| crystal | space group | case | theory | remark | electron-phonon coupling constant λ | electrons' mean free path at 300 K [nm] |
|---|---|---|---|---|---|---|
| NbTiGeSi3 | C2 | in the unit cell of HfTiGeSi3 | r²SCAN | - | 0.220 | 16.63 |
| CaScGe2 | Amm2 | - | r²SCAN | - | 0.467 | 4.350 |
| Zr2MoPt | Fm-3m | - | r²SCAN | - | 0.157 | 16.42 |
| L12 Pt3Cu | Pm-3m | - | PBEsol | - | 0.301 | 10.68 |
| LaPdGa | Imm2 | - | r²SCAN | - | 0.557 | 3.886 |
| HfZrMo4 | F-43m | - | PBEsol | - | 0.286 | 10.03 |
| LaYGaZn | F-43m | in the unit cell of LaYGaAl | r²SCAN | - | 0.485 | 5.014 |
| Ru2CuAl3 | Cmmm | - | r²SCAN | - | 0.353 | 14.36 |
| V4CN | C2/m | on the lattice of Ta4CN | PBEsol | - | 1.675 | 2.192 |
| Ba2ZrTaO6 | Fm-3m | - | r²SCAN | - | 0.202 | 14.04 |
| HfZrO | P3m1 | strained +2.4% in shear between [0001] and [1-100] | PBEsol | doubtful: the k-mesh, or the interpolation on it, may be too coarse | 0.353 | 7.357 |
| CaZnAl | Imma | - | r²SCAN | - | 0.371 | 9.495 |